Calculations on BaAuFeF6 (C2) with evGW0@r²SCAN yield a calculated electronic band gap of 4.6 eV.
With HSE06, we obtain for a (110) slab of MnNi2Zn (Fm-3m) (4.0 Å thick film) a calculated electronic band gap of 0.0 eV.
Calculations on Mo4S6TeSe (P1) with LDA yield a calculated electronic band gap of 0.8 eV.
With PBEsol, we obtain for a (11-20) slab of TaNb2VN4 (P-6m2) (5.8 Å thick film) a calculated electronic band gap of 0.0 eV.
With HSE06, we obtain for a (11-20) slab of HfZrO (P3m1) (6.5 Å thick film) a calculated electronic band gap of 0.0 eV.
With r2SCAN, we obtain for a (010) slab of CoPt6Ni5 (Cmmm) (17.1 Å thick film) a calculated electronic band gap of 0.0 eV.
With GW (G0W0@r²SCAN), we obtain for RbAuO2 (P2_1/m) a calculated electronic band gap of 4.0 eV.
With HSE03, we obtain for AuZn5 (P-62m) a calculated electronic band gap of 0.0 eV.
With HSEsol, we obtain for the (001) surface of Rh5In6 (Immm) (20.3 Å film) a calculated electronic band gap of 0.0 eV.
With r2SCAN, we obtain for Rh2NiGa3 (P4/mmm) a calculated electronic band gap of 0.0 eV.
With PBEsol, we obtain for a (100) slab of Pd4AuIn (C2/m) (8.4 Å thick film) a calculated electronic band gap of 0.0 eV.
Calculations on Hf3Se4Te2 (C2/m) with HSE06+D3 yield a calculated electronic band gap of 0.5 eV.